{"compound": "bare CoSi2(111), ending in a Si-Co-Si trilayer", "system": "surface Co atom (bonded to H and 7 Si; 0.5 Å below the adsorbate-free surface's top heavy atom; one of 2 alike) beside reacted trisilylamine (split into H7NSi3 (on Co and Si), H (on Co) and H (on Co and Si)), coverage 0.91 per nm²", "method": "r²SCAN+rVV10", "remark": "other products may be lower", "d_Co-H [angstrom]": 1.60, "shortest Co–Si bond [angstrom]": 2.24, "d_max(Co–Si) [angstrom]": 2.40}
{"compound": "pristine Co(0001)", "system": "surface Co atom (bonded to H and 9 Co; level with the adsorbate-free surface's top heavy atom; one of 2 alike) beside reacted trisilylamine (split into H8NSi3 (on Co) and H (on Co)), at a coverage of 1.19/nm²", "method": "r²SCAN+rVV10", "remark": "other products may be lower", "d_Co-H [angstrom]": 1.80, "shortest Co–Co bond length [angstrom]": 2.40, "largest bonded Co–Co distance [angstrom]": 2.48}